crystal	symmetry	case	functional	remark	result	experiment
Hf2Te3S3	-	two-dimensional crystal, under an in-plane biaxial strain of +3%	DFT (LDA)	-	electronic DOS in a window of about ±0.2 eV centered on the Fermi energy 0.202 states/eV per atom	-
EuO	Fm-3m	+0.5% uniaxial strain along [111]	PBE+U	doubtful: the result may owe much to the strain of another method's geometry	electronic DOS in a window of about ±0.2 eV centered on the Fermi energy 0.130 states/eV per atom; spin polarization around the Fermi energy 99.81 %	-
Rh2CdSn	Fm-3m	on the lattice of Rh2CuSn	DFT-PBE	-	electronic DOS in a window of about ±0.2 eV centered on the Fermi energy 0.542 states/eV per atom; average Fermi velocity 3.984 10⁵ m/s	-
TiCoSi	P-62m, no. 189	-	DFT-PBE	-	electronic DOS in a window of about ±0.2 eV centered on the Fermi energy 0.714 states/eV per atom	-
MgAgInSn	F-43m	-	DFT-PBEsol	-	electronic DOS in a window of about ±0.2 eV centered on the Fermi energy 0.367 states/eV per atom; average Fermi velocity 8.837 10⁵ m/s	-
La2PtSi6	Amm2, no. 38	-	DFT-PBE	-	electronic DOS in a window of about ±0.2 eV centered on the Fermi energy 0.338 states/eV per atom	-
SnTiC2	R-3m, no. 166	-3.6% biaxial strain parallel to (0001), zero out-of-plane strain	revPBE	-	electronic DOS in a window of about ±0.2 eV centered on the Fermi energy 0.223 states/eV per atom; average Fermi velocity 5.269 10⁵ m/s; E_strained − E_unstrained 52.07 meV/atom; mean in-plane stress (negative in compression) -20.64 GPa	-
rocksalt indium arsenide	-	-	DFT-r2SCAN	-	electronic DOS in a window of about ±0.2 eV centered on the Fermi energy 0.538 states/eV per atom; average Fermi velocity 7.888 10⁵ m/s; VRH shear modulus G 32.51 GPa; Hill-averaged Young's modulus 84.83 GPa; energy relative to wurtzite 232.2 meV/atom	InAs (F-43m): shear modulus = 28 GPa, Young's modulus = 76 GPa (polycrystal)
ReMoO6	Amm2, no. 38	-	DFT-r2SCAN	-	electronic DOS in a window of about ±0.2 eV centered on the Fermi energy 0.175 states/eV per atom	-
Ga2PAs	R-3m, no. 166	at the lattice parameters of Al2PAs	DFT-r2SCAN	-	electronic DOS in a window of about ±0.2 eV centered on the Fermi energy 0.429 states/eV per atom; average Fermi velocity 8.414 10⁵ m/s	-
ZrN	P63/mmc	+0.5% uniaxial strain along [0001]	DFT-r2SCAN	-	electronic DOS in a window of about ±0.2 eV centered on the Fermi energy 0.272 states/eV per atom; E_strained − E_unstrained 0.466 meV/atom; uniaxial stress (+ tensile, − compressive) 2.536 GPa	-
α-tin monoxide	P4/nmm, no. 129	(001) in-plane biaxial strain of -1.5%	DFT (LDA)	-	electronic DOS in a window of about ±0.2 eV centered on the Fermi energy 0.053 states/eV per atom; E_strained − E_unstrained 4.143 meV/atom; mean in-plane stress (negative in compression) -2.677 GPa	-
Bi2RuFeO6	R3, no. 146	+1.5% strain applied along the [0001] axis	DFT (LDA)	-	electronic DOS in a window of about ±0.2 eV centered on the Fermi energy 0.780 states/eV per atom; spin polarization around the Fermi energy 17.67 %; largest on-site spin moment 3.543 μ_B	-
LiPt4Au2Cd	Pmmm	-1.2% biaxial strain in the (001) plane	DFT-PBE	-	electronic DOS in a window of about ±0.2 eV centered on the Fermi energy 0.486 states/eV per atom; E_strained − E_unstrained 3.060 meV/atom; mean in-plane stress (negative in compression) -2.364 GPa	-
ZrMoN2	P-3m1	-	DFT-PBE	-	electronic DOS in a window of about ±0.2 eV centered on the Fermi energy 0.313 states/eV per atom; average Fermi velocity 3.615 10⁵ m/s	-
TaVSe5	I4mm, no. 107	P = 1.5 GPa	DFT-PBE	-	electronic DOS in a window of about ±0.2 eV centered on the Fermi energy 0.640 states/eV per atom; largest on-site spin moment 0.000 μ_B	-
CsCl-type TiRu	-	-	DFT-PBEsol	-	electronic DOS in a window of about ±0.2 eV centered on the Fermi energy 0.254 states/eV per atom; average Fermi velocity 7.356 10⁵ m/s	-
MoCoNiSi6	I4mm, no. 107	(001) in-plane biaxial strain of +1.5%	DFT (LDA)	-	electronic DOS in a window of about ±0.2 eV centered on the Fermi energy 0.356 states/eV per atom	-
titanium aluminide	P-6m2, no. 187	-	LDA (VWN)	-	electronic DOS in a window of about ±0.2 eV centered on the Fermi energy 1.301 states/eV per atom; average Fermi velocity 2.850 10⁵ m/s	-
Zr2V	P-6m2, no. 187	at the lattice parameters of Ti2V	DFT-r2SCAN	-	electronic DOS in a window of about ±0.2 eV centered on the Fermi energy 1.001 states/eV per atom; average Fermi velocity 3.280 10⁵ m/s	-
ScZn5	P6/mmm, no. 191	at the lattice parameters of ScNi5	DFT-PBE	-	electronic DOS in a window of about ±0.2 eV centered on the Fermi energy 0.336 states/eV per atom	-
TiNb2MoN4	P3m1, no. 156	+1% biaxial strain parallel to (11-20), zero out-of-plane strain	optB88-vdW	-	electronic DOS in a window of about ±0.2 eV centered on the Fermi energy 0.405 states/eV per atom	-
Zr3Mn	P4/mmm, no. 123	-	DFT-PBEsol	-	electronic DOS in a window of about ±0.2 eV centered on the Fermi energy 1.329 states/eV per atom; average Fermi velocity 2.995 10⁵ m/s	-
niobium ditelluride	-	two-dimensional crystal	DFT-PBE	-	electronic DOS in a window of about ±0.2 eV centered on the Fermi energy 0.756 states/eV per atom	-